Formula, Symmetry, Case, Method, Remark, Substitution energy [eV]
Mg2Si2PAs3, C2, "S incorporated on the P sublattice (S(P)), 1 in 4", r2SCAN meta-GGA, -, 0.4
infinite-layer SrCuO2, P4/mmm, "Ce incorporated on the Sr sublattice (Ce(Sr)), 1 in 8", r²SCAN+D3(BJ), doubtful, -3.2
ilmenite-type ZnTiO3, R-3, "Mg incorporated on the Ti sublattice (Mg(Ti)), 1 in 8", WC, doubtful: it includes the strain energy of another functional's geometry, 6.3
orthorhombic SrHfO3, Pnma, "Ca incorporated on the Hf sublattice (Ca(Hf)), 1 in 8", r²SCAN+rVV10, -, 8.3
Co2AlSi2 (cobalt aluminum silicide), P-3m1, "Pt incorporated on the Al sublattice (Pt(Al)), 1 in 6", r2SCAN meta-GGA, -, 1.7
PtSi4P4, P1, "Ge substituting for Si (site 4 of 4), 1 in 16", DFT (PBEsol), doubtful: the cell isn't fully relaxed, 0.4
intermetallic PtCu6, R-3m, "Au incorporated on the Pt sublattice (Au(Pt)), 1 in 4", MACE-MPA-0 (machine-learned potential), -, 0.4
InGa2Al3As6 (indium gallium aluminum arsenide), R3, "Se incorporated on the As sublattice (Se(As)) (site 2 of 4), 1 in 24", DFT-LDA, doubtful, 0.2
NbIr3, Pm-3m, "Sn substituting for Ir, 1 in 24", optPBE-vdW, -, 1.6
intermetallic ZrPdAl5, P4/mmm, "Zn incorporated on the Al sublattice (Zn(Al)) (11-fold site), 1 in 20", MACE-MPA-0 (machine-learned potential), -, 0.0
ScAuSnS2Se, Cmcm, "Ag incorporated on the Au sublattice (Ag(Au)), 1 in 6", r2SCAN meta-GGA, -, 0.0
NbVO5 (niobium vanadium oxide), Pnma, "Ir incorporated on the Nb sublattice (Ir(Nb)), 1 in 4", HSE06 hybrid DFT, doubtful: the cell isn't fully relaxed, 8.6
intermetallic CsMg4Bi3, P4/mmm, "Zn incorporated on the Mg sublattice (Zn(Mg)), 1 in 16", r2SCAN meta-GGA, -, 0.9
Ir3Si2 (iridium silicide), P-3m1, "Cu incorporated on the Ir sublattice (Cu(Ir)) (11-fold site), 1 in 18", MACE-MPA-0 (machine-learned potential), -, 1.3
BeZnS2, P-4m2, "Cl substituting for S, 1 in 16", r²SCAN+D3(BJ)-ATM, -, 2.5
Zn2SSe, Cm, "Cl incorporated on the S sublattice (Cl(S)) (site 1 of 3), 1 in 9", rev-vdW-DF2, doubtful: it includes the strain energy of another functional's geometry, 1.2
Y2PtN2 (yttrium platinum nitride), I4/mmm, "C incorporated on the N sublattice (C(N)), 1 in 10", DFT (PBEsol), -, 2.9
monoclinic Y2O3, -, "H incorporated on the O sublattice (H(O)) (site 5 of 5), 1 in 18", r2SCAN meta-GGA, -, 6.3
intermetallic PdIn, Pm-3m, "Sb incorporated on the Pd sublattice (Sb(Pd)), 1 in 16", r²SCAN+SOC, -, 3.0
Ga6AlP6As, R3m, "In incorporated on the Ga sublattice (In(Ga)) (site 3 of 6), 1 in 18", r²SCAN+D4+SOC, doubtful: it includes the strain energy of another functional's geometry, 0.4
delta-Pd2Al3, -, "Zn incorporated on the Pd sublattice (Zn(Pd)), 1 in 18", SevenNet-l3i5 (machine-learned potential), -, 1.8
intermetallic RhSn2, I4/mcm, "Pd incorporated on the Rh sublattice (Pd(Rh)), 1 in 8", PET-MAD-S 1.6 (machine-learned potential), -, 0.3
intermetallic Ba2MgPd4In3, C222, "La incorporated on the Ba sublattice (La(Ba)), 1 in 6", BEEF-vdW, doubtful: it includes the strain energy of another functional's geometry, 0.0
Hf3Ge (hafnium germanide), P1, "Ga incorporated on the Ge sublattice (Ga(Ge)), 1 in 8", HSE06 hybrid DFT, doubtful: it includes the strain energy of another functional's geometry, 0.9
Hf4SeS, P-6m2, "N incorporated on the S sublattice (N(S)), 1 in 4", HSE06 hybrid DFT, -, 1.2
SnPtS2Te2, P3m1, "Br incorporated on the S sublattice (Br(S)) (site 1 of 2), 1 in 8", vdW-DF, doubtful: it includes the strain energy of another functional's geometry, -0.6
BeZn7Te8 (beryllium zinc telluride), Amm2, "Al incorporated on the Zn sublattice (Al(Zn)) (site 1 of 4), 1 in 14", PET-MAD-S 1.6 (machine-learned potential), -, 0.3
HfZrCS, P-6m2, "F substituting for C, 1 in 8", PET-MAD-S 1.6 (machine-learned potential), -, -0.5
In2Ga2BAs5, I-4m2, "C incorporated on the B sublattice (C(B)), 1 in 5", HSE06 hybrid DFT, doubtful, 3.4
anti-ThCr2Si2-type La2BiO2, -, "H incorporated on the O sublattice (H(O)), 1 in 10", DFT (PBEsol), -, 4.3
TiCu2, P6/mmm, "Nb substituting for Ti, 1 in 9", r2SCAN meta-GGA, -, 0.2
SrWO4 (strontium tungsten oxide), C2/c, "Ag incorporated on the W sublattice (Ag(W)), 1 in 4", DFT (PBEsol), doubtful: two programs disagree under PBEsol, 14.0